{"formula": "KScO2", "sg": "I41/amd", "xc": "LDA (VWN)", "remark": "doubtful", "m_h* (harmonic average over directions) [mₑ]": 2.029}
{"formula": "Sr2ScNbO6", "sg": "P4/mmm", "xc": "GGA-PBEsol", "remark": "doubtful", "m_h* (harmonic average over directions) [mₑ]": 1.458}
{"formula": "O6Si2Zr", "sg": "C2, monoclinic", "case": "-1% uniaxial strain along [100]", "xc": "GGA-PBE", "m_h* (harmonic average over directions) [mₑ]": 3.822, "strain energy [meV per atom]": 0.411, "applied uniaxial stress (σ > 0 for tension) [GPa]": -0.696}
{"formula": "corundum-type In2O3", "case": "+1.5% uniaxial strain along [0001]", "xc": "GGA-PBEsol", "remark": "doubtful", "m_h* (harmonic average over directions) [mₑ]": 1.611}
{"formula": "Al2LuO6Y", "sg": "P-3m1, trigonal", "case": "-2% biaxial strain in the (10-10) plane", "xc": "GGA-PBEsol", "m_h* (harmonic average over directions) [mₑ]": 1.203, "strain energy [meV per atom]": 8.875, "average of the two in-plane principal stresses (tension taken as positive) [GPa]": -6.039}
{"formula": "Cl4Zr", "sg": "P2/c, monoclinic", "case": "at 6 GPa", "xc": "PBE+D3(BJ)", "remark": "doubtful", "m_h* (harmonic average over directions) [mₑ]": 1.158}
{"formula": "AlInSb2", "sg": "P-4m2, tetragonal", "case": "+1% uniaxial strain along [100], other dimensions held", "xc": "mBJ", "m_h* (harmonic average over directions) [mₑ]": 0.159}
{"formula": "HfS2Se6Sn3", "sg": "P3m1, trigonal", "xc": "PBE+D3(BJ)", "remark": "doubtful", "m_h* (harmonic average over directions) [mₑ]": 1.049}
{"formula": "GaMg3O6Sc", "sg": "R3m, rhombohedral", "case": "+0.75% shear strain between [1-100] and [0001]", "xc": "GGA-PBE", "m_h* (harmonic average over directions) [mₑ]": 1.248}
{"formula": "AlGaSb2", "sg": "R3m, rhombohedral", "case": "-4.5% uniaxial strain along [11-20]", "xc": "GGA-PBE", "remark": "doubtful: the gap is so narrow that the bands may be inverted", "m_h* (harmonic average over directions) [mₑ]": 0.077}
{"formula": "Al4GaInN6", "sg": "P3m1, trigonal", "case": "at 2.5 GPa", "xc": "GGA-PBEsol", "m_h* (harmonic average over directions) [mₑ]": 0.769}
{"formula": "AgNbO3", "sg": "Fd-3m, cubic", "xc": "r2SCAN meta-GGA", "remark": "doubtful", "m_h* (harmonic average over directions) [mₑ]": 1.091}